Calculated properties

orthorhombic Mg3Cu2O5 [Immm]; r2SCAN; atomic volume 10 Å3/atom
tetragonal TiNbCu4Al2 [P4/mmm], biaxial ε∥ = -1%, (001) plane; r2SCAN; lattice strain perpendicular to the (001) planes 1.320 %
hexagonal Au6In2SnSb [P-6m2]; HSE06 (remark: doubtful: it includes the strain energy of another functional's geometry); E_form 0.0 eV atom⁻¹
monoclinic C4H21NO6 [P21/m]; rVV10 (remark: doubtful: the cell isn't fully relaxed); softest optical mode frequency at q = 0 (negative if unstable) 47.54 1/cm